Q: What does GGA-PBEsol give for the band of the symmetric N-H stretch of NH2 bonded to Si (2 modes per cell) at the reacting site after the step N-H* + Hf(NEtMe)4 → N-Hf(NEtMe)3* + HNEtMe on β-Si₃N₄(0001) surface terminated with 6.0 NH₂ and 6.0 NH per nm² (1.5 nm² cell) (remark: the product may have lower forms)?
A: The avg. bond length (stretching bonds) is 1.023 Å.

Q: What does rev-vdW-DF2 give for the band of the Si-H stretch of SiH bonded to three Si (the higher in wavenumber of 2 such; 3 modes per cell) at the reacting site after the step Si-H* + SiMe3(NMe2) → Si-SiMe3* + HNMe2 on Si(111):H with one H on every atop site (1.2 nm² cell) (remark: the product may have lower forms)?
A: The avg. bond length (stretching bonds) is 1.504 Å.

Q: What does GGA-PBEsol give for the band of the O-H stretch of hydrogen-bonded OH bonded to two Ga (the highest in wavenumber of 4 such; 2 modes per cell) on hydroxylated (010) β-Ga₂O₃ (OH coverage: 5.8 nm⁻² terminal, 5.8 nm⁻² bridging) (1.4 nm² cell)?
A: The avg. bond length (stretching bonds) is 1.000 Å.

Task: estimate the GGA-PBEsol result for the band of the Si-O stretch of O bonded to Hf and Si (mixed with the motion of the slab's own bonds; Hf-O stretch of O bonded to Hf and Si; one mode per cell) at the reacting site after the step O-H* + HfCl4 → O-HfCl3* + HCl on amorphous SiO₂ surface model (OH coverage = 4.1 nm⁻²) (1.5 nm² cell) (remark: one small patch, and a learned potential made the glass; the product may have lower forms).
Answer: avg. bond length (stretching bonds) 1.599 Å

Task: estimate the GGA-PBEsol result for the band of the Si-O stretch of O bonded to two Al and Si (mixed with the skeletal bend at Si bonded to three C and O; one mode per cell) at the reacting site after the step O-H* + SiMe3Cl → O-SiMe3* + HCl on hydroxylated α-Al₂O₃(0001) surface with 15.3 bridging OH groups per nm² (1.4 nm² cell) (remark: the product may have lower forms).
Answer: avg. bond length (stretching bonds) 1.671 Å

Task: estimate the GGA-PBEsol result for the band of the Hf-O stretch of OH bonded to two Hf (mixed with the skeletal bend at Hf bonded to three Cl and three O; one mode per cell) at the reacting site before the step O-HfCl3* + H2O → O-HfCl2(OH)* + HCl (earlier: HfCl4 binds at O-H and loses Cl as HCl) on hydroxylated monoclinic HfO₂(1̄11) with terminal and bridging OH densities of 2.3 and 2.3 nm⁻² respectively (1.3 nm² cell).
Answer: avg. bond length (stretching bonds) 2.143 Å

Q: What does rev-vdW-DF2 give for the band of the symmetric Ge-H stretch of GeH3 bonded to Ge (one mode per cell) at the reacting site before the step GeH3* → GeH* + H2(g) (at two bonded surface atoms (Ge-GeH3 and Ge-H)) on otherwise hydrogen-terminated Ge(110) surface (1.4 nm² cell)?
A: The avg. bond length (stretching bonds) is 1.544 Å.

Task: estimate the r2SCAN+rVV10 result for the band of the symmetric Zn-F stretch of F bonded to two Zn (mixed with the skeletal bend at Zn bonded to two F and two O; 4 modes per cell) on fluorinated wurtzite ZnO(10-10), with 11.9 F per nm² (1.3 nm² cell).
Answer: avg. bond length (stretching bonds) 1.940 Å, Cartesian spring constant between the bonded atoms along the internuclear axis 7.4 eV/Å² and assigned motion's contribution to the vibrational band 49 %

Task: estimate the GGA-PBEsol result for the band of the Al-N stretch of NH bonded to Al and Hf (mixed with the motion of the slab's own bonds; one mode per cell) at the reacting site after the step N-H* + Hf(NEtMe)4 → N-Hf(NEtMe)3* + HNEtMe on AlN(101̄0) surface with each top-layer Al capped by one NH₂ and each top-layer N by one H (0.9 nm² cell) (remark: the product may have lower forms).
Answer: avg. bond length (stretching bonds) 1.833 Å

Task: estimate the r2SCAN+rVV10 result for the band of the S-H stretch of SH2 bonded to Zn (mixed with the S-H stretch of SH bonded to Zn; the highest in wavenumber of 6 such; one mode per cell) on zinc-blende ZnS(110), with one H2S for each top Zn, a third of them split into SH and H (1.2 nm² cell).
Answer: avg. bond length (stretching bonds) 1.346 Å, Cartesian spring constant between the bonded atoms along the internuclear axis 24.6 eV/Å² and assigned motion's contribution to the vibrational band 73 %

Q: What does GGA-PBEsol give for the band of the Si-H stretch of SiH bonded to Ge and two Si (one mode per cell) at the reacting site after the step SiH2Cl2(g) → SiHCl2* + H* (at the two atoms of one dimer (bare Si and bare Si)) on clean Si0.75Ge0.25(001)-2×1 (2.4 nm² cell) (remark: the product may have lower forms)?
A: The avg. bond length (stretching bonds) is 1.507 Å.

Q: What does rev-vdW-DF2 give for the band of the antisymmetric Si-H stretch of SiH3 bonded to Si (4 modes per cell) at the reacting site after the step Si2H6(g) → SiH3* + SiH3* (at the two atoms of one dimer (bare Si and bare Si)) on Si₀.₂₅Ge₀.₇₅(001) slab with 2×1 reconstruction and H passivation of the remaining surface sites (2.5 nm² cell) (remark: the product may have lower forms)?
A: The avg. bond length (stretching bonds) is 1.497 Å.